DFT results

Compound & Functional & Remark & Static dielectric constant \\
\hline
non-crystalline Hf0.57W0.38La0.05O2.355 & DFT (r2SCAN) & a learned potential made the glass & 14.396 \\
amorphous Zn40Ta31Ti29 oxide & DFT (r2SCAN) & a learned potential made the glass & 20.691 \\
non-crystalline Ge0.25Si0.22Se0.53 & DFT (r2SCAN) & a learned potential made the glass & 12.142 \\
non-crystalline silicon calcium boron oxynitride (Ca/(Si+Ca+B) = 0.26, B/(Si+Ca+B) = 0.1, N/(N+O) = 0.39) & DFT (r2SCAN) & a learned potential made the glass & 8.286 \\
non-crystalline Al0.57Si0.37Zr0.06O1.715 & DFT (r2SCAN) & a learned potential made the glass & 7.065 \\
non-crystalline lanthanum aluminum hafnium yttrium oxynitride (Al/(La+Al+Hf+Y) = 0.19, Hf/(La+Al+Hf+Y) = 0.09, Y/(La+Al+Hf+Y) = 0.09, N/(N+O) = 0.32) & DFT (r2SCAN) & a learned potential made the glass & 23.707 \\
amorphous Al76Hf13Zr11 oxynitride with 37% N & DFT (r2SCAN) & a learned potential made the glass & 12.161 \\
non-crystalline hafnium zirconium silicon oxynitride (Zr/(Hf+Zr+Si) = 0.27, Si/(Hf+Zr+Si) = 0.16, N/(N+O) = 0.18) & DFT (r2SCAN) & a learned potential made the glass & 19.405 \\
non-crystalline silicon strontium oxynitride (Sr/(Si+Sr) = 0.06, N/(N+O) = 0.39) & DFT (r2SCAN) & a learned potential made the glass & 6.050 \\
non-crystalline Al0.86Mg0.14O1.43 & DFT (r2SCAN) & a learned potential made the glass & 8.506 \\
non-crystalline Zn0.56In0.24Si0.2O1.32 & DFT (r2SCAN) & a learned potential made the glass & 12.543 \\
non-crystalline Zr0.38Ta0.22Hf0.2Ti0.2O2.11 & DFT (r2SCAN) & a learned potential made the glass & 21.790 \\
amorphous Hf49Ti26Al18Sc7 oxide & DFT (r2SCAN) & a learned potential made the glass & 19.796 \\
non-crystalline Hf0.63Al0.23Zr0.14O1.885 & DFT (r2SCAN) & a learned potential made the glass & 17.475 \\
non-crystalline Zr0.36Hf0.35Ta0.29O2.145 & DFT (r2SCAN) & a learned potential made the glass & 21.684 \\
amorphous Al53B39P8 oxide & DFT (r2SCAN) & a learned potential made the glass & 5.936 \\